Computed values

Task: estimate the DFT (r2SCAN) result for the (100) surface plane of monoclinic Au-Ag-Zn compound Au2Ag3Zn6 (C2/m, no. 12) (6.2 Å slab).
Answer: surface energy 0.8 J/m2

Task: estimate the DFT (r2SCAN) result for the (110) surface plane of cubic Cr-Ru-Ir-Ga compound CrRuIrGa (F-43m, no. 216) (8.4 Å slab) (remark: not the ground state; doubtful).
Answer: surface energy 2.4 J/m2

Task: estimate the DFT (r2SCAN) result for the (001) surface plane of monoclinic cesium iodide (CsI4) (P2_1/c, no. 14) (20.4 Å slab).
Answer: surface energy 0.1 J/m2

Task: estimate the vdW-DF2 result for the (0001) surface plane of trigonal titanium bismuth nitride (Ti6Bi2N) (P-3m1, no. 164) (19.2 Å slab) (remark: doubtful: it includes the strain energy of another functional's geometry).
Answer: surface energy 1.1 J/m2

Q: What does DFT (r2SCAN) give for the (11-20) surface plane of rhombohedral hafnium zirconium nitride (Hf3ZrN3) (R3m, no. 160) (8.0 Å slab)?
A: The surface energy is 2.5 J/m2.

Q: What does hybrid DFT (HSE06) give for the (100) surface plane of tetragonal Sr-Pt-Ga-Al compound SrPt2GaAl (I-4m2, no. 119) (10.5 Å slab) (remark: doubtful: it includes the strain energy of another functional's geometry)?
A: The surface energy is 1.1 J/m2.

Task: estimate the PET-OMat-S (machine-learned potential) result for the (100) surface plane of orthorhombic Co-Ni compound CoNi3 (Imm2, no. 44) (4.9 Å slab).
Answer: surface energy 2.5 J/m2

Q: What does EAM (force field) give for the (11-20) surface plane of hexagonal Pd-Ag compound PdAg (P-6m2, no. 187) (7.0 Å slab)?
A: The surface energy is 1.4 J/m2.

Q: What does mBEEF give for the (11-20) surface of MgCdTe2 (R3m) (9.2 Å film) (remark: doubtful: it includes the strain energy of another functional's geometry)?
A: The surface energy is 0.3 J/m2.

Task: estimate the PET-OMat-S (machine-learned potential) result for the (100) surface plane of tetragonal yttrium platinum selenide (Y5PtSe4) (I4/mmm, no. 139) (8.0 Å slab).
Answer: surface energy 0.9 J/m2

Q: What does r²SCAN+SOC give for the (010) surface plane of monoclinic Ga2Al2NP3 (Cm, no. 8) (7.3 Å slab)?
A: The surface energy is 0.8 J/m2.

Task: estimate the DFT (r2SCAN) result for the (010) surface plane of orthorhombic W-Ag compound W3Ag (Immm, no. 71) (6.6 Å slab).
Answer: surface energy 2.7 J/m2